amorphous Ga-Zn mixed oxide with a molar Ga-to-Zn ratio of 2:1, Zn atom (neighbours O at 1.91, 1.95, 2.05 and 2.07 Å; nearest metal Ga at 3.08 Å; 4.02 Å from the defect) at interstitial H (charge 0; as H on metal; nearest metals Zn at 1.7 Å, Zn at 2.8 Å, Ga at 3.2 Å, Ga at 3.3 Å and Ga at 3.4 Å) | LAK on r²SCAN geometries (remark: a learned potential made the glass; this form is never the stable one in HSE06) | net s spin on the atom (in its PAW sphere): 0.000 electrons | net p spin on the atom (in its PAW sphere): 0.001 electrons | net d spin on the atom (in its PAW sphere): 0.008 electrons
a-InGaZnO (In:Ga:Zn = 1:4:1), O atom (bonded to 2 Ga and 1 Zn at 1.83 to 2.07 Å), defect-free, quenched sample 1 | HSE06 on r²SCAN geometries (remark: such values missed their lab check; a learned potential made the glass) | quadrupole coupling C_Q of ¹⁷O: 4.91 MHz
α-cristobalite SiO2(101) surface with a single-silanol density of 4.9 nm⁻², reaction O-SiH3* + N2H4 → O-SiH2(NHNH2)* + H2 (co-reactant's ligand exchange; following O-H* + SiH3(NiPr2) → O-SiH3* + HNiPr2; the grafted Si is bonded to one O of the surface), 1.63 nm² cell | transition-state theory on HSE06-D3(BJ)//r²SCAN+rVV10 (remark: r2SCAN+rVV10 missed its lab check on barriers; a higher saddle may lie on the way) | log10 of the rate constant of crossing the barrier in s⁻¹ (from the adsorbed state, 300 °C): 0.1 | log10 of the rate constant of crossing the barrier in s⁻¹ (from the adsorbed state, 400 °C): 1.8
C diffusion along the Σ3 (111)[1-10] symmetric tilt grain boundary in fcc Rh | r2SCAN (remark: this method missed its lab check) | segregation energy from its most stable site in bulk Rh (negative if bound): 0.00 eV